First-principles data

At the PBEsol on HSE06 geometries level, an arsenic–carbon defect pair (As_{C}–C_{i}) in cubic diamond (carbon) (charge state +2, total spin 1/2, point group approx. Cs) shows an integrated spin density summed over all As sites of 0.03 electrons and an integrated spin density summed over all C sites of 0.97 electrons.
At the HSE level, a hafnium dopant on a gallium site (HfGa) in zinc-blende gallium arsenide (F-43m) (charge state 0, S = 1/2, approximate D2 symmetry) shows an integrated spin density summed over all As sites of 0.19 electrons, an integrated spin density summed over all Ga sites of 0.17 electrons and an integrated spin density summed over all Hf sites of 0.64 electrons.